Relaxed structures from a DFT study of Rh(cod)Cp adsorbed on Rh(211) precovered with 7.9 O per nm²

They can include metastable forms and reference structures, such as a clean host or a free molecule. Learned potentials proposed many of the starting structures, and made any amorphous part.

A slab (C13H17O14Rh121), relaxed in rev-vdW-DF2 with the first 60 atoms held:
165
Lattice="13.4753 0 0 -2.6951 13.2031 0 0 0 30" pbc="T T F"
Rh 6.738 0 6
Rh -0.27 1.32 6
Rh 6.199 2.641 6
Rh -0.808 3.961 6
Rh 5.66 5.281 6
Rh -1.347 6.601 6
Rh 5.121 7.922 6
Rh -1.887 9.242 6
Rh 4.582 10.562 6
Rh -2.426 11.883 6
Rh 2.156 0.44 6.778
Rh 8.624 1.76 6.778
Rh 1.617 3.081 6.778
Rh 8.085 4.401 6.778
Rh 1.078 5.721 6.778
Rh 7.546 7.042 6.778
Rh 0.539 8.362 6.778
Rh 7.007 9.682 6.778
Rh 0 11.002 6.778
Rh 6.468 12.323 6.778
Rh 11.05 0.88 7.556
Rh 4.043 2.2 7.556
Rh 10.511 3.521 7.556
Rh 3.504 4.841 7.556
Rh 9.972 6.161 7.556
Rh 2.965 7.482 7.556
Rh 9.433 8.802 7.556
Rh 2.426 10.122 7.556
Rh 8.894 11.443 7.556
Rh 1.887 12.763 7.556
Rh 0 0 8.334
Rh 6.468 1.32 8.334
Rh -0.539 2.641 8.334
Rh 5.929 3.961 8.334
Rh -1.078 5.281 8.334
Rh 5.39 6.601 8.334
Rh -1.617 7.922 8.334
Rh 4.851 9.242 8.334
Rh -2.156 10.562 8.334
Rh 4.312 11.883 8.334
Rh 8.894 0.44 9.112
Rh 1.887 1.76 9.112
Rh 8.355 3.081 9.112
Rh 1.347 4.401 9.112
Rh 7.816 5.721 9.112
Rh 0.808 7.042 9.112
Rh 7.277 8.362 9.112
Rh 0.27 9.682 9.112
Rh 6.738 11.002 9.112
Rh -0.269 12.323 9.112
Rh 4.312 0.88 9.89
Rh 10.78 2.2 9.89
Rh 3.773 3.521 9.89
Rh 10.241 4.841 9.89
Rh 3.234 6.161 9.89
Rh 9.702 7.482 9.89
Rh 2.695 8.802 9.89
Rh 9.163 10.122 9.89
Rh 2.156 11.443 9.89
Rh 8.624 12.763 9.89
Rh 6.727 0.009 10.649
Rh 13.196 1.319 10.625
Rh 5.113 7.929 10.633
Rh 4.583 10.565 10.636
Rh 6.21 2.658 10.653
Rh 12.656 3.956 10.68
Rh 5.641 5.299 10.672
Rh 12.117 6.592 10.666
Rh 11.583 9.235 10.655
Rh 11.04 11.885 10.656
Rh 2.151 0.429 11.375
Rh 8.611 1.762 11.435
Rh 1.596 3.062 11.411
Rh 1.042 5.712 11.423
Rh 7.532 7.044 11.421
Rh 0.525 8.363 11.413
Rh 7.007 9.672 11.407
Rh -0.02 10.986 11.443
Rh 6.455 12.328 11.405
Rh 8.082 4.405 11.454
Rh 11.005 0.868 12.159
Rh 4.024 2.19 12.207
Rh 10.523 3.504 12.15
Rh 3.486 4.828 12.156
Rh 9.99 6.167 12.206
Rh 2.915 7.473 12.186
Rh 9.458 8.809 12.198
Rh 2.432 10.116 12.172
Rh 8.888 11.423 12.203
Rh 1.874 12.757 12.205
Rh 6.423 1.332 12.935
Rh 5.835 4.006 12.998
Rh 5.312 6.683 13.042
Rh 4.829 9.277 12.961
Rh -2.131 10.583 13.027
Rh 4.238 11.88 12.991
Rh 10.761 13.162 13.037
Rh 12.867 2.631 13.06
Rh 11.847 7.939 13.062
Rh 12.397 5.25 13.183
Rh 1.374 4.357 13.676
Rh -0.225 12.286 13.731
Rh 1.92 1.743 13.774
Rh 7.752 5.811 13.82
Rh 0.698 7.028 13.773
Rh 0.236 9.636 13.808
Rh 6.773 11.023 13.798
Rh 7.407 8.384 13.852
Rh 8.122 3.113 14.149
Rh 8.745 0.444 14.169
Rh 10.172 4.784 14.407
Rh 8.582 12.763 14.435
O 0.062 1.38 14.459
Rh 10.686 2.209 14.499
Rh 3.713 3.483 14.519
Rh 9.243 10.263 14.542
Rh 2.15 11.331 14.513
Rh 3.115 6.053 14.622
Rh 9.8 7.404 14.553
Rh 2.844 8.634 14.6
O 5.939 9.437 14.613
O 6.711 4.378 14.708
O 5.241 11.95 14.678
O 7.095 1.459 14.784
O 4.417 7.41 14.838
Rh 4.77 0.902 14.97
O 2.824 0.505 15.058
O 7.937 7.135 15.326
C -0.705 5.284 15.431
O 1.441 9.684 15.424
O 2.271 4.56 15.486
Rh 11.501 9.276 15.46
O 10.186 0.613 15.617
O 9.476 3.35 15.596
H -0.054 4.428 15.635
C -0.184 6.644 15.676
H -0.644 11.605 15.816
O 4.588 2.541 15.881
O 2.586 12.539 15.884
H 10.837 12.83 15.883
C 11.411 5.205 15.983
H 0.774 6.709 16.214
C 10.972 6.565 16.291
C -1.303 7.432 16.298
C -1.423 11.21 16.48
H 11.175 4.395 16.686
H 7.999 10.427 16.699
C 9.101 10.516 16.664
H 9.145 8.418 16.807
C -2.478 12.232 16.794
C 9.796 9.275 17.002
H 10.217 6.674 17.073
H 0.033 9.82 17.161
H 8.911 12.601 17.192
H -1.023 7.795 17.295
C -1.002 10.152 17.286
C 9.626 11.773 17.316
H -2.028 12.941 17.518
C 10.454 9.102 18.373
H 9.674 11.585 18.406
H 10.615 8.027 18.534
C -1.692 9.836 18.592
H 9.709 9.402 19.135
H -1.848 10.785 19.133
H -1.032 9.23 19.23

A slab (C13H17O14Rh121), relaxed in rev-vdW-DF2 with the first 60 atoms held:
165
Lattice="13.4753 0 0 -2.6951 13.2031 0 0 0 30" pbc="T T F"
Rh 6.738 0 6
Rh -0.27 1.32 6
Rh 6.199 2.641 6
Rh -0.808 3.961 6
Rh 5.66 5.281 6
Rh -1.347 6.601 6
Rh 5.121 7.922 6
Rh -1.887 9.242 6
Rh 4.582 10.562 6
Rh -2.426 11.883 6
Rh 2.156 0.44 6.778
Rh 8.624 1.76 6.778
Rh 1.617 3.081 6.778
Rh 8.085 4.401 6.778
Rh 1.078 5.721 6.778
Rh 7.546 7.042 6.778
Rh 0.539 8.362 6.778
Rh 7.007 9.682 6.778
Rh 0 11.002 6.778
Rh 6.468 12.323 6.778
Rh 11.05 0.88 7.556
Rh 4.043 2.2 7.556
Rh 10.511 3.521 7.556
Rh 3.504 4.841 7.556
Rh 9.972 6.161 7.556
Rh 2.965 7.482 7.556
Rh 9.433 8.802 7.556
Rh 2.426 10.122 7.556
Rh 8.894 11.443 7.556
Rh 1.887 12.763 7.556
Rh 0 0 8.334
Rh 6.468 1.32 8.334
Rh -0.539 2.641 8.334
Rh 5.929 3.961 8.334
Rh -1.078 5.281 8.334
Rh 5.39 6.601 8.334
Rh -1.617 7.922 8.334
Rh 4.851 9.242 8.334
Rh -2.156 10.562 8.334
Rh 4.312 11.883 8.334
Rh 8.894 0.44 9.112
Rh 1.887 1.76 9.112
Rh 8.355 3.081 9.112
Rh 1.347 4.401 9.112
Rh 7.816 5.721 9.112
Rh 0.808 7.042 9.112
Rh 7.277 8.362 9.112
Rh 0.27 9.682 9.112
Rh 6.738 11.002 9.112
Rh -0.269 12.323 9.112
Rh 4.312 0.88 9.89
Rh 10.78 2.2 9.89
Rh 3.773 3.521 9.89
Rh 10.241 4.841 9.89
Rh 3.234 6.161 9.89
Rh 9.702 7.482 9.89
Rh 2.695 8.802 9.89
Rh 9.163 10.122 9.89
Rh 2.156 11.443 9.89
Rh 8.624 12.763 9.89
Rh 13.197 1.333 10.639
Rh 6.199 2.603 10.643
Rh 12.646 3.977 10.624
Rh 5.652 5.26 10.616
Rh 12.103 6.625 10.645
Rh 11.031 11.897 10.646
Rh 4.04 13.18 10.64
Rh 5.112 7.9 10.665
Rh 11.565 9.266 10.68
Rh 4.573 10.523 10.674
Rh 2.158 0.457 11.369
Rh 8.621 1.724 11.44
Rh 1.594 3.1 11.429
Rh 8.088 4.378 11.378
Rh 1.061 5.764 11.417
Rh 7.509 7.015 11.417
Rh 0.533 8.386 11.409
Rh -0.053 11.01 11.444
Rh 6.461 12.314 11.406
Rh 6.973 9.677 11.486
Rh 4.032 2.228 12.149
Rh 3.511 4.84 12.147
Rh 11.074 0.908 12.202
Rh 10.501 3.517 12.223
Rh 9.973 6.131 12.198
Rh 2.945 7.488 12.196
Rh 9.422 8.789 12.157
Rh 2.393 10.145 12.188
Rh 8.864 11.459 12.178
Rh 1.868 12.787 12.177
Rh 5.986 3.864 12.931
Rh -1.061 5.306 12.938
Rh 13.435 0.101 12.995
Rh 12.909 2.727 12.959
Rh 5.424 6.464 13.006
Rh 11.776 7.942 13.026
Rh 4.313 11.793 12.975
Rh 6.522 1.252 13.071
Rh 4.885 9.123 13.124
Rh 11.213 10.652 13.116
Rh 8.351 3.05 13.74
Rh 1.329 4.527 13.697
Rh 7.865 5.582 13.685
Rh 7.27 8.233 13.744
Rh -0.284 12.421 13.726
Rh 8.998 0.473 13.795
Rh 1.811 1.896 13.772
Rh 0.754 7.134 13.843
Rh 0.128 9.814 13.819
Rh 6.781 10.883 13.895
Rh 9.654 7.304 14.471
Rh 4.242 1.141 14.555
Rh 3.986 3.809 14.587
Rh 10.332 4.854 14.559
O 5.397 12.068 14.591
O 1.044 0.289 14.663
O -0.719 8.204 14.691
Rh 2.614 9.247 14.712
Rh 9.176 9.815 14.739
Rh 2.26 11.854 14.659
Rh 8.855 12.647 14.662
O 5.961 0.335 14.839
Rh 10.934 2.267 14.756
O 4.959 5.613 14.767
Rh 3.358 6.724 14.873
O 10.424 11.286 14.854
O 4.409 8.506 14.964
O 2.434 4.978 15.249
O 10.185 0.585 15.421
O 2.967 2.308 15.354
O 1.216 10.396 15.391
H -0.617 5.588 15.524
O 1.755 7.559 15.547
O 8.246 8.231 15.481
H -0.003 3.003 15.623
O 7.864 11.081 15.569
C 12.132 4.819 15.794
C 12.477 3.383 15.864
H 5.618 3.495 15.939
H 7.673 0.979 16.264
H 7.056 5.372 16.269
Rh 8.944 3.382 16.359
C 11.058 5.054 16.708
C 11.611 2.775 16.824
C 7.163 4.506 16.936
C 5.967 3.601 16.99
H 5.506 1.499 17.083
C 7.637 1.725 17.061
H 10.792 6.038 17.091
H 11.813 1.82 17.31
C 10.745 3.808 17.402
C 6.263 2.187 17.492
H 5.143 4.084 17.549
H 9.573 1.142 17.743
C 8.743 1.835 17.914
C 8.126 4.599 17.962
H 8.71 5.524 17.978
H 10.545 3.816 18.472
H 6.173 2.127 18.587
C 8.646 2.447 19.293
C 8.024 3.867 19.296
H 6.964 3.819 19.589
H 9.649 2.477 19.742
H 8.059 1.774 19.945
H 8.52 4.474 20.068

A slab (C13H17O14Rh121), relaxed in rev-vdW-DF2 with the first 60 atoms held:
165
Lattice="13.4753 0 0 -2.6951 13.2031 0 0 0 30" pbc="T T F"
Rh 6.738 0 6
Rh -0.27 1.32 6
Rh 6.199 2.641 6
Rh -0.808 3.961 6
Rh 5.66 5.281 6
Rh -1.347 6.601 6
Rh 5.121 7.922 6
Rh -1.887 9.242 6
Rh 4.582 10.562 6
Rh -2.426 11.883 6
Rh 2.156 0.44 6.778
Rh 8.624 1.76 6.778
Rh 1.617 3.081 6.778
Rh 8.085 4.401 6.778
Rh 1.078 5.721 6.778
Rh 7.546 7.042 6.778
Rh 0.539 8.362 6.778
Rh 7.007 9.682 6.778
Rh 0 11.002 6.778
Rh 6.468 12.323 6.778
Rh 11.05 0.88 7.556
Rh 4.043 2.2 7.556
Rh 10.511 3.521 7.556
Rh 3.504 4.841 7.556
Rh 9.972 6.161 7.556
Rh 2.965 7.482 7.556
Rh 9.433 8.802 7.556
Rh 2.426 10.122 7.556
Rh 8.894 11.443 7.556
Rh 1.887 12.763 7.556
Rh 0 0 8.334
Rh 6.468 1.32 8.334
Rh -0.539 2.641 8.334
Rh 5.929 3.961 8.334
Rh -1.078 5.281 8.334
Rh 5.39 6.601 8.334
Rh -1.617 7.922 8.334
Rh 4.851 9.242 8.334
Rh -2.156 10.562 8.334
Rh 4.312 11.883 8.334
Rh 8.894 0.44 9.112
Rh 1.887 1.76 9.112
Rh 8.355 3.081 9.112
Rh 1.347 4.401 9.112
Rh 7.816 5.721 9.112
Rh 0.808 7.042 9.112
Rh 7.277 8.362 9.112
Rh 0.27 9.682 9.112
Rh 6.738 11.002 9.112
Rh -0.269 12.323 9.112
Rh 4.312 0.88 9.89
Rh 10.78 2.2 9.89
Rh 3.773 3.521 9.89
Rh 10.241 4.841 9.89
Rh 3.234 6.161 9.89
Rh 9.702 7.482 9.89
Rh 2.695 8.802 9.89
Rh 9.163 10.122 9.89
Rh 2.156 11.443 9.89
Rh 8.624 12.763 9.89
Rh 12.655 3.975 10.62
Rh 5.651 5.249 10.642
Rh 12.106 6.63 10.636
Rh 5.117 7.904 10.613
Rh 11.031 11.903 10.646
Rh 4.041 13.184 10.644
Rh 13.188 1.356 10.661
Rh 6.19 2.614 10.688
Rh 11.561 9.271 10.676
Rh 4.57 10.531 10.668
Rh 2.147 0.456 11.379
Rh 8.086 4.38 11.365
Rh 1.065 5.745 11.402
Rh 7.53 7.016 11.405
Rh 0.52 8.383 11.378
Rh 6.976 9.652 11.425
Rh 6.463 12.307 11.383
Rh 8.602 1.736 11.46
Rh 1.586 3.088 11.466
Rh -0.045 11.004 11.457
Rh 11.046 0.87 12.154
Rh 4.037 2.219 12.173
Rh 10.478 3.53 12.201
Rh 3.518 4.838 12.158
Rh 9.967 6.145 12.198
Rh 2.941 7.49 12.183
Rh 9.434 8.772 12.167
Rh 2.396 10.135 12.164
Rh 8.867 11.431 12.189
Rh 1.874 12.773 12.192
Rh -1.058 5.362 12.905
Rh 5.398 6.521 12.912
Rh 13.432 0.115 12.979
Rh 4.875 9.108 13.045
Rh 4.325 11.761 12.989
Rh 6.498 1.204 13.075
Rh -0.547 2.787 13.066
Rh 5.903 3.885 13.127
Rh 11.779 7.963 13.068
Rh 11.253 10.659 13.085
Rh 1.316 4.567 13.735
Rh 7.784 5.626 13.686
Rh 0.78 7.15 13.719
Rh 7.284 8.245 13.718
Rh 6.775 10.873 13.744
Rh -0.288 12.412 13.741
Rh 8.926 0.359 13.824
Rh 8.402 3.013 13.784
Rh 1.827 1.895 13.875
Rh 0.194 9.826 13.861
O 1.021 0.268 14.645
Rh 4.26 1.098 14.607
Rh 10.801 2.038 14.556
Rh 3.726 3.694 14.555
Rh 3.369 6.402 14.589
Rh 9.631 7.246 14.618
Rh 2.674 9.008 14.589
Rh 9.103 9.874 14.643
Rh 2.22 11.725 14.639
O 5.411 11.896 14.649
Rh 8.81 12.536 14.635
O 7.079 4.103 14.739
Rh 10.742 4.727 14.686
O -0.601 8.171 14.696
O 4.362 8.096 14.809
O 5.925 0.216 14.858
O 12.165 3.341 14.912
O 10.362 11.29 14.867
O 2.38 4.941 15.379
O 10.151 0.453 15.458
O 2.958 2.14 15.539
O 8.202 8.386 15.488
O 1.392 10.164 15.454
O 10.342 6.06 15.909
H -0.622 6.352 16.326
H 11.489 8.735 16.45
H 1.236 7.781 16.825
H 0.393 3.984 17.104
C -0.025 6.098 17.21
H 12.214 4.41 17.544
C 1.074 6.932 17.5
C 11.591 8.862 17.525
C -0.209 4.687 17.714
H -0.141 10.275 17.659
H 3.185 6.98 17.898
H 2.442 5.411 18.168
C -0.904 9.689 18.167
C 2.285 6.491 18.306
H 9.91 7.618 18.348
C 10.76 8.272 18.529
Rh -0.611 7.503 18.738
C 0.117 4.536 19.212
H 1.178 4.28 19.357
H -0.457 3.691 19.62
C -1.083 9.561 19.569
C 2.146 6.849 19.798
C 11.296 8.657 19.799
C -0.219 5.791 20.003
H 2.527 7.87 19.957
C 0.713 6.816 20.287
H -0.482 10.042 20.337
H 2.779 6.186 20.42
H -1.075 5.706 20.682
H 10.904 8.371 20.772
H 0.525 7.422 21.18

A slab (C13H17O14Rh121), relaxed in rev-vdW-DF2 with the first 60 atoms held:
165
Lattice="13.4753 0 0 -2.6951 13.2031 0 0 0 30" pbc="T T F"
Rh 6.738 0 6
Rh -0.27 1.32 6
Rh 6.199 2.641 6
Rh -0.808 3.961 6
Rh 5.66 5.281 6
Rh -1.347 6.601 6
Rh 5.121 7.922 6
Rh -1.887 9.242 6
Rh 4.582 10.562 6
Rh -2.426 11.883 6
Rh 2.156 0.44 6.778
Rh 8.624 1.76 6.778
Rh 1.617 3.081 6.778
Rh 8.085 4.401 6.778
Rh 1.078 5.721 6.778
Rh 7.546 7.042 6.778
Rh 0.539 8.362 6.778
Rh 7.007 9.682 6.778
Rh 0 11.002 6.778
Rh 6.468 12.323 6.778
Rh 11.05 0.88 7.556
Rh 4.043 2.2 7.556
Rh 10.511 3.521 7.556
Rh 3.504 4.841 7.556
Rh 9.972 6.161 7.556
Rh 2.965 7.482 7.556
Rh 9.433 8.802 7.556
Rh 2.426 10.122 7.556
Rh 8.894 11.443 7.556
Rh 1.887 12.763 7.556
Rh 0 0 8.334
Rh 6.468 1.32 8.334
Rh -0.539 2.641 8.334
Rh 5.929 3.961 8.334
Rh -1.078 5.281 8.334
Rh 5.39 6.601 8.334
Rh -1.617 7.922 8.334
Rh 4.851 9.242 8.334
Rh -2.156 10.562 8.334
Rh 4.312 11.883 8.334
Rh 8.894 0.44 9.112
Rh 1.887 1.76 9.112
Rh 8.355 3.081 9.112
Rh 1.347 4.401 9.112
Rh 7.816 5.721 9.112
Rh 0.808 7.042 9.112
Rh 7.277 8.362 9.112
Rh 0.27 9.682 9.112
Rh 6.738 11.002 9.112
Rh -0.269 12.323 9.112
Rh 4.312 0.88 9.89
Rh 10.78 2.2 9.89
Rh 3.773 3.521 9.89
Rh 10.241 4.841 9.89
Rh 3.234 6.161 9.89
Rh 9.702 7.482 9.89
Rh 2.695 8.802 9.89
Rh 9.163 10.122 9.89
Rh 2.156 11.443 9.89
Rh 8.624 12.763 9.89
Rh 12.657 3.975 10.622
Rh 5.65 5.249 10.643
Rh 12.104 6.628 10.637
Rh 5.118 7.904 10.614
Rh 11.035 11.905 10.633
Rh 4.041 13.184 10.642
Rh 13.191 1.356 10.656
Rh 6.19 2.613 10.688
Rh 11.555 9.265 10.68
Rh 4.573 10.528 10.667
Rh 2.154 0.454 11.377
Rh 8.086 4.379 11.36
Rh 1.067 5.745 11.406
Rh 7.53 7.019 11.407
Rh 0.52 8.381 11.379
Rh 6.981 9.646 11.43
Rh -0.041 11.002 11.448
Rh 6.459 12.304 11.39
Rh 8.602 1.734 11.461
Rh 1.587 3.086 11.468
Rh 11.048 0.869 12.146
Rh 4.037 2.22 12.174
Rh 10.478 3.529 12.202
Rh 3.523 4.841 12.162
Rh 9.965 6.143 12.191
Rh 2.937 7.488 12.186
Rh 9.435 8.798 12.228
Rh 2.394 10.134 12.166
Rh 8.859 11.434 12.163
Rh 1.877 12.771 12.191
Rh -1.056 5.358 12.905
Rh 5.406 6.529 12.916
Rh 13.443 0.117 12.969
Rh 4.88 9.111 13.049
Rh 11.245 10.668 13.02
Rh 4.33 11.753 12.984
Rh 6.495 1.203 13.074
Rh -0.541 2.781 13.065
Rh 5.904 3.881 13.132
Rh 11.772 7.957 13.077
Rh 1.318 4.565 13.74
Rh 7.784 5.618 13.673
Rh 0.764 7.149 13.735
Rh 7.3 8.241 13.735
Rh -0.288 12.4 13.739
Rh 8.91 0.37 13.819
Rh 8.405 3.013 13.783
Rh 6.83 10.839 13.759
Rh 1.825 1.879 13.882
Rh 0.168 9.808 13.856
Rh 4.264 1.089 14.606
Rh 10.801 2.028 14.55
Rh 3.721 3.686 14.555
Rh 3.365 6.402 14.591
Rh 9.636 7.191 14.603
Rh 2.662 8.996 14.58
Rh 2.225 11.715 14.632
O 5.447 11.872 14.622
Rh 8.779 12.561 14.558
O 1.016 0.244 14.655
O 7.083 4.103 14.742
Rh 10.807 4.698 14.717
O -0.623 8.16 14.723
O 10.265 11.268 14.672
O 4.358 8.101 14.806
O 5.931 0.203 14.855
O 12.198 3.294 14.93
Rh 9.087 9.76 14.995
O 2.38 4.944 15.382
O 1.38 10.154 15.432
O 10.115 0.451 15.457
O 2.961 2.127 15.54
O 8.085 8.16 15.534
O 10.395 6.04 15.909
H 11.31 9.723 16.146
C 10.453 9.666 16.828
H 9.925 11.848 17.151
H 0.593 11.785 17.331
C 9.901 10.825 17.52
H 10.675 7.549 17.601
C 10.328 8.564 17.78
H 0.051 8.508 17.945
H 1.899 9.967 17.983
C 0.624 11.661 18.425
H -1.336 12.669 18.42
C 9.301 10.394 18.736
C 0.059 9.213 18.786
Rh -1.909 10.076 18.813
C 1.166 10.256 18.752
H 1.307 12.447 18.803
C 9.548 8.999 18.886
C -0.779 11.884 18.947
H 8.739 11.024 19.421
H 9.207 8.376 19.709
H 1.706 10.255 19.711
H -1.052 7.806 19.968
C -0.613 8.81 19.964
C -1.232 11.539 20.243
H -2.121 12.063 20.61
H 0.696 11.301 21.175
C -0.382 9.404 21.336
C -0.335 10.945 21.32
H 0.542 8.99 21.785
H -1.21 9.077 21.984
H -0.653 11.326 22.303

A slab (C13H17O14Rh121), relaxed in rev-vdW-DF2 with the first 60 atoms held:
165
Lattice="13.4753 0 0 -2.6951 13.2031 0 0 0 30" pbc="T T F"
Rh 6.738 0 6
Rh -0.27 1.32 6
Rh 6.199 2.641 6
Rh -0.808 3.961 6
Rh 5.66 5.281 6
Rh -1.347 6.601 6
Rh 5.121 7.922 6
Rh -1.887 9.242 6
Rh 4.582 10.562 6
Rh -2.426 11.883 6
Rh 2.156 0.44 6.778
Rh 8.624 1.76 6.778
Rh 1.617 3.081 6.778
Rh 8.085 4.401 6.778
Rh 1.078 5.721 6.778
Rh 7.546 7.042 6.778
Rh 0.539 8.362 6.778
Rh 7.007 9.682 6.778
Rh 0 11.002 6.778
Rh 6.468 12.323 6.778
Rh 11.05 0.88 7.556
Rh 4.043 2.2 7.556
Rh 10.511 3.521 7.556
Rh 3.504 4.841 7.556
Rh 9.972 6.161 7.556
Rh 2.965 7.482 7.556
Rh 9.433 8.802 7.556
Rh 2.426 10.122 7.556
Rh 8.894 11.443 7.556
Rh 1.887 12.763 7.556
Rh 0 0 8.334
Rh 6.468 1.32 8.334
Rh -0.539 2.641 8.334
Rh 5.929 3.961 8.334
Rh -1.078 5.281 8.334
Rh 5.39 6.601 8.334
Rh -1.617 7.922 8.334
Rh 4.851 9.242 8.334
Rh -2.156 10.562 8.334
Rh 4.312 11.883 8.334
Rh 8.894 0.44 9.112
Rh 1.887 1.76 9.112
Rh 8.355 3.081 9.112
Rh 1.347 4.401 9.112
Rh 7.816 5.721 9.112
Rh 0.808 7.042 9.112
Rh 7.277 8.362 9.112
Rh 0.27 9.682 9.112
Rh 6.738 11.002 9.112
Rh -0.269 12.323 9.112
Rh 4.312 0.88 9.89
Rh 10.78 2.2 9.89
Rh 3.773 3.521 9.89
Rh 10.241 4.841 9.89
Rh 3.234 6.161 9.89
Rh 9.702 7.482 9.89
Rh 2.695 8.802 9.89
Rh 9.163 10.122 9.89
Rh 2.156 11.443 9.89
Rh 8.624 12.763 9.89
Rh 12.655 3.974 10.62
Rh 5.651 5.249 10.644
Rh 12.106 6.63 10.637
Rh 5.117 7.904 10.609
Rh 11.032 11.902 10.645
Rh 4.041 13.185 10.643
Rh 13.189 1.356 10.66
Rh 6.19 2.615 10.688
Rh 11.562 9.27 10.677
Rh 4.57 10.531 10.666
Rh 2.148 0.455 11.38
Rh 8.086 4.38 11.366
Rh 1.063 5.744 11.404
Rh 7.531 7.016 11.404
Rh 0.519 8.383 11.379
Rh 6.977 9.653 11.42
Rh 6.462 12.309 11.382
Rh 8.603 1.738 11.46
Rh 1.586 3.088 11.466
Rh -0.044 11.003 11.457
Rh 11.047 0.871 12.154
Rh 4.039 2.219 12.174
Rh 10.479 3.532 12.205
Rh 3.517 4.835 12.155
Rh 9.967 6.146 12.201
Rh 2.934 7.491 12.178
Rh 9.437 8.773 12.163
Rh 2.395 10.135 12.167
Rh 8.87 11.432 12.189
Rh 1.877 12.774 12.192
Rh -1.058 5.359 12.904
Rh 5.396 6.522 12.912
Rh 13.433 0.113 12.975
Rh 4.872 9.113 13.026
Rh 4.324 11.764 12.985
Rh 6.499 1.207 13.077
Rh -0.545 2.784 13.065
Rh 5.903 3.888 13.134
Rh 11.781 7.963 13.076
Rh 11.256 10.658 13.085
Rh 1.315 4.565 13.739
Rh 7.785 5.632 13.686
Rh 0.771 7.147 13.731
Rh 7.291 8.254 13.707
Rh 6.775 10.876 13.738
Rh -0.278 12.405 13.744
Rh 8.926 0.364 13.822
Rh 8.401 3.017 13.785
Rh 1.83 1.893 13.87
Rh 0.189 9.811 13.862
O 1.029 0.263 14.637
Rh 4.265 1.099 14.608
Rh 10.802 2.04 14.557
Rh 3.719 3.696 14.564
Rh 3.339 6.381 14.567
Rh 9.634 7.249 14.624
Rh 2.688 9.007 14.597
Rh 9.109 9.878 14.636
Rh 2.229 11.729 14.643
O 5.408 11.903 14.644
Rh 8.806 12.543 14.63
O 7.082 4.11 14.745
Rh 10.774 4.729 14.713
O -0.603 8.158 14.71
O 4.371 8.053 14.758
O 5.932 0.222 14.865
O 12.174 3.332 14.917
O 10.358 11.3 14.864
O 2.362 4.935 15.398
O 1.396 10.165 15.434
O 10.147 0.457 15.462
O 2.958 2.134 15.536
O 8.203 8.396 15.489
O 10.346 6.064 15.908
H 6.209 6.697 16.171
H 5.768 9.382 16.246
H 3.546 8.825 17.01
C 6.158 6.561 17.249
C 5.449 9.805 17.206
H 5.93 11.91 17.172
H 7.303 10.82 17.362
H 4.055 5.807 17.553
C 4.14 9.504 17.639
C 6.262 10.985 17.684
H 8.238 7.097 17.911
C 5.02 6.08 17.978
C 7.232 6.777 18.169
H 2.278 10.342 18.297
H 3.653 11.424 18.485
Rh 5.557 8.199 18.639
C 3.339 10.374 18.59
C 6.225 11.158 19.215
C 5.365 6.055 19.355
C 6.72 6.517 19.481
H 7.155 11.647 19.543
H 5.407 11.833 19.51
C 6.078 9.831 19.947
C 3.481 9.897 20.049
H 4.712 5.758 20.172
H 2.717 9.13 20.249
C 4.834 9.283 20.344
H 7.279 6.595 20.411
H 6.958 9.51 20.515
H 3.274 10.727 20.753
H 4.845 8.605 21.205
